the transition state of the gas-phase ligand exchange ZrF4 + SiCl4 → ZrClF3 + SiCl3F, singlet path
functional: ωB97X-D3(BJ)
r_Si–F (forming bond): 1.73 Å
Si–F Mayer bond order (forming bond): 0.78

first intermediate in the aqueous cleavage of the Si-Si bond of SiH2(OH)-Si(SiH3)2GeH3 (a cluster model of SiGe) by HF2⁻, 3 further explicit waters, etchant at 1 mol/L, associative path; at this point: adduct
functional: B3LYP-D4/C-PCM
d(Si–F) of the new bond: 1.857 Å
entering group–reaction centre–leaving group bond angle: 89 degrees

protonolysis reaction SiCl3F(g) + HCl(g) → SiCl4(g) + HF(g)
functional: ωB97X-D3(BJ)
reacting Si-F bond length in reactant 1: 1.58 Å
Mayer bond order of the first reactant's reacting silicon–fluorine bond: 1.18
Hirshfeld partial charge on the Si atom of the first reactant: 0.42 e
r(H-Cl) for the reacting bond of reactant 2: 1.28 Å
H-Cl Mayer BO (reacting bond, reactant 2): 0.99